Compound	Symmetry	System	Method	Lattice constant a [Å]	b lattice parameter [Å]	Cell length c [Å]	Mean separation between the doped site and its nearest neighbour (NN) [Å]	ΔV_atom/V_atom [%]
monoclinic SnSi₇C₂Ge₆	Cm	substitutional boron impurity at the carbon site (B_C) (4-fold site), substitution level 1/6	PBEsol	6.534	3.773	25.01	1.968	0.418